DFT results

Sr4In3Si (Pmm2); DFT (r2SCAN); g(EF) 0.27 per eV per atom
V2MoSiO6 (P1); r2SCAN+U; oxygen 2p occupation number per atom 5.0; barycentre of the filled part of the O 2p band referenced to the valence band edge Ev -5.53 eV